Calculated properties

Within r2SCAN on r2SCAN+rVV10 geometries, a surface Rh atom (bonded to 9 Rh, and to Cl of the adsorbate; level with the adsorbate-free surface's top heavy atom; one of 3 alike) beside the adsorbed product of the step TiCl4 → TiCl3* + Cl* on uncovered (111) face of rhodium (coverage 1.01 per nm²) (remark: the product may have lower forms) is found to have a Q_Bader of Rh (ground state) of 0.07 e, a Bader charge of Rh with the core hole (hole charge included) of -0.05 e and a spread of initial-state Rh 3d5/2 binding-energy shifts over like sites (maximum minus minimum) of 0.11 eV.